First-principles data

Calculations on an ABC thermal ALD process for Ir on Ir(111) (A = Ir(C2H4)2(acac), B = O2, C = H2) (doses: 10 Pa for 2 s then 100 Pa for 10 s then 100 Pa for 10 s, with 5 s purges, acac: acetylacetonate) with a mean-field microkinetic model on r2SCAN+rVV10//rev-vdW-DF2 (worse than guessing on published processes) (remark: this model missed its lab check; the model has no sink for the precursor's carbon, so any that stays limits growth; self-limited growth) yield a net Ir deposition per ALD cycle at 200 °C of 1.4 atoms/nm², a net Ir deposition per ALD cycle at 300 °C of 1.6 atoms/nm² and a net Ir deposition per ALD cycle at 400 °C of 1.8 atoms/nm².
Calculations on the IrH(PF3)4–purge–Si3H8–purge sequence for thermal ALD of IrSi on the Si-terminated IrSi(011) substrate (lattice constants b < a < c) (doses: 10 Pa for 2 s then 100 Pa for 10 s, with 5 s purges) with a mean-field microkinetic model on rev-vdW-DF2 (worse than guessing on published processes) (remark: this model missed its lab check; growth from the precursor alone may be false; saturation is unsure, as dense layers rebuild the surface; no growth of IrSi; that may be false, as this functional puts deposition too far uphill; not yet steady) yield a net Ir deposition per ALD cycle at 300 °C of 0.013 atoms/nm² and a net Si deposition per ALD cycle at 300 °C of 0.022 atoms/nm².